Ti3Nb3Ge4 (C2) | DFT-PBEsol | density of electronic states g(E) within roughly 0.4 eV on either side of the Fermi level 0.449 states/eV per atom
TiSi4C5 (Cm), neutral V_{Si} center (site 4 of 4), simulation box of 30 atoms | DFT-PBEsol (remark: doubtful: the moment doesn't fit the electron count, so bands are partly filled on this k-mesh) | net spin magnetization integrated over the cell 0.709 Bohr magnetons | maximum atom-resolved spin moment 0.177 Bohr magnetons
SnVSe4 (P-1) | rVV10 | volume 24.1 Å^3/atom
V4Mo (R-3m), (0001) surface, 17.4 Å film | r2SCAN+SOC | density of electronic states g(E) within roughly 0.2 eV on either side of the Fermi level 1.472 states/eV per atom
Rh4MoZr5 (P4/mmm) | r2SCAN+SOC | volume 17.8 Å^3/atom
Cu2SiSe3 (Imm2), (010) surface plane, 11.5 Å thin film | DFT-r2SCAN | average nearest-neighbour interatomic distance 2.289 Å | vertical distance between the film's topmost and bottommost nuclei 9.718 Å | separation of the closest pair of atoms 2.228 Å
ordered Cd0.8Zn0.2S0.8Se0.2 (R3m) | r2SCAN+D4 | enthalpy of formation -0.85 eV atom⁻¹
Pb4SnSe3Te2 (Cm) | DFT-HSE06 | calculated band-gap energy 0.55 eV
NiCaPN (P4/nmm), (100) surface plane, 10.9 Å thin film | HSEsol | calculated band-gap energy 0.00 eV
ordered InSb0.5P0.5 (P-4m2) | DFT-r2SCAN | mass per unit volume 5.252 g/cm3 | average nearest-neighbour interatomic distance 2.656 Å | average bond length from P to its 4 closest atoms 2.612 Å | average bond length from Sb to its 4 closest atoms 2.790 Å
NiCo2S4 (I41/amd), Ga substituting for Ni, 1 in 4 | DFT-PBEsol | energy of substitution 0.20 eV
MgV2Rh3 (P4/mmm) | DFT-PBEsol | density of electronic states g(E) within roughly 0.2 eV on either side of the Fermi level 1.120 states/eV per atom